Calculated properties

alpha-gallium mononitride, substitutional silver on the gallium site, charge 0, spin 1, about Cs symmetry, nucleus: Ga with 4 N at 1.94 to 1.95 Å, 1.94 Å from the atom with the most spin, mean of 2 alike, the lower in axial coupling's size of 2 such by hybrid DFT (HSE06) (remark: the isotropic part lacks core polarization) -> gallium-69 contact hyperfine constant -31.1 MHz, ⁶⁹Ga anisotropic hyperfine parameter b (A∥ = a + 2b) -0.42 MHz